With DFT-r2SCAN, we obtain for Al7Ag2Y2Sr (space group R-3m) a perceptual lightness L* of 81, a CIELAB a* of -2, a b* value of 2 and a CIELAB chroma C* of 3.

With DFT-r2SCAN, we obtain for Rh2TiZr (space group Cmcm) a perceptual lightness L* of 75, a CIELAB a* of 5, a b* value of -1 and a CIELAB chroma C* of 5.

Calculations on InRh5La2Si2 (space group P4/mbm) with DFT-r2SCAN yield a perceptual lightness L* of 74, a CIELAB a* of 2, a b* value of 5 and a CIELAB chroma C* of 6.

Calculations on Ga2Ir2Sr (space group Fddd) with DFT-r2SCAN yield a perceptual lightness L* of 72, a CIELAB a* of 1, a b* value of -3 and a CIELAB chroma C* of 3.

With DFT-r2SCAN, we obtain for Sn2RhMg6 (space group P-62m) a perceptual lightness L* of 83, a CIELAB a* of 3, a b* value of 2 and a CIELAB chroma C* of 3.

Calculations on Cu2Ni3Ge2 (space group R-3m) with DFT-r2SCAN yield a perceptual lightness L* of 77, a CIELAB a* of -4, a b* value of 6 and a CIELAB chroma C* of 7.

With DFT-r2SCAN, we obtain for Sn3AlZn4Sr2 (space group P-4m2) a perceptual lightness L* of 80, a CIELAB a* of -3, a b* value of -3 and a CIELAB chroma C* of 4.

With DFT-r2SCAN, we obtain for Au6Ag6Ca (space group Immm) a perceptual lightness L* of 88, a CIELAB a* of -1, a b* value of 19 and a CIELAB chroma C* of 19.